First-principles data

| Crystal | Space group | Case | Theory | Band gap in PBEsol [eV] |
|---|---|---|---|---|
| Y2PtAs2 | P63mc, hexagonal | compare: mixture | DFT (PBEsol) | 0.00 |